Simulation summary

| compound | symmetry | case | method | remark | result |
|---|---|---|---|---|---|
| InGaZnO4 | P2/m | O-site N complexed with Zn-site Li, with its cations ordered, on the O site with 2 Ga + 2 Zn neighbours at a mean 2.03 Å, net spin 1 μB at charge -1 and 0 μB at charge -2 | DFT-HSE06 | the pair isn't bound at some charges | transition level above valence band (-1/-2) 2.89 eV; transition level below conduction band (-1/-2) 0.13 eV |
| m-HfO2 | - | O vacancy complexed with O-site N, on the O site with 3 Hf neighbours at a mean 2.08 Å and the O site with 3 Hf neighbours at a mean 2.08 Å, net spin 0 μB at charge +3 and 1 μB at charge +2, in a metastable form at charge +3 | DD-r2SCAN | one charge is never the lowest (negative U) | transition level above valence band (+3/+2) 1.50 eV; transition level below conduction band (+3/+2) 5.08 eV |
| an extra La atom in silicon-rich hydrogenated amorphous silicon nitride (SiN:H) with 13% H | - | mean over cells' lowest sites | DD-PBE0 on r2SCAN geometries | not checked against measurements; the glass is a bond-switching model | transition level above valence band (+3/+1) 1.09 eV |
| 4H-SiC | - | C self-interstitial complexed with Si-site Sc, on the quasi-cubic site of Si, net spin 0 μB at charge -1 and 1 μB at charge -2 | DFT-HSE06 | - | transition level above valence band (-1/-2) 2.74 eV; transition level below conduction band (-1/-2) 0.40 eV |
| GaAl7N8 | Cm | Al-site Ir, an ordered alloy, on the 4b site with 4 N neighbours at a mean 1.89 Å | G0W0 from r2SCAN + r2SCAN relaxation energies | spin-orbit coupling matters here, and is left out; less sure for a partly filled d or f shell; the host's gap may be too narrow; not converged with the cell's size; not checked against measurements | transition level above valence band (+2/+1) 1.73 eV |
| P_S in free-standing monolayer 2H-MoS2 under 2% biaxial tensile strain | - | - | rev-vdW-DF2 | such values missed their lab check | transition level above valence band (+1/0) -0.28 eV; transition level below conduction band (+1/0) 1.59 eV; transition level relative to the vacuum level (+1/0) -6.34 eV; transition level above valence band (0/-1) 0.50 eV; transition level below conduction band (0/-1) 0.81 eV; transition level relative to the vacuum level (0/-1) -5.56 eV |
| baddeleyite (ZrO2) | - | Zr-site Ge complexed with Zr-site Al, in its lowest form at each charge | DFT-r2SCAN | its two charges lie on unlike sites or axes; not checked against measurements | transition level above valence band (-1/-3) 3.15 eV; pressure coefficient of the transition level's height above the valence band (-1/-3) 43 meV/GPa; pressure coefficient of the transition level's depth below the conduction band (-1/-3) -42 meV/GPa |
| alpha-Al2O3 | - | Al-site Hg, net spin 1 μB at charge 0 and 0 μB at charge -1 | HISS | this method missed its lab check | transition level above valence band (0/-1) 2.23 eV; transition level below conduction band (0/-1) 7.22 eV |
| cubic BAs | F-43m | vacancy of As, net spin 1 μB at charge 0 and 0 μB at charge -1 | DD-r2SCAN | the same atoms are lower as another defect; the spin is unsure; may be a broken-symmetry spin state | transition level above valence band (0/-1) 0.95 eV; transition level below conduction band (0/-1) 0.93 eV |
| Si | - | Se substitutional complexed with a S substitutional, in its lowest form at each charge | DD-r2SCAN | - | transition level above valence band (+1/0) 0.95 eV; pressure coefficient of the transition level's height above the valence band (+1/0) -10 meV/GPa; pressure coefficient of the transition level's depth below the conduction band (+1/0) -7 meV/GPa |
| wurtzite AlN | P63mc | Ca on Al's site next to Ge on Al's site, in its lowest form at each charge | DFT-r2SCAN | not checked against measurements | transition level above valence band (+1/0) 0.25 eV; pressure coefficient of the transition level's height above the valence band (+1/0) 1 meV/GPa; pressure coefficient of the transition level's depth below the conduction band (+1/0) 41 meV/GPa |